PBEsol predicts that Tl4As3Bi [P-43m] has an enthalpy of formation of 0.20 eV per atom.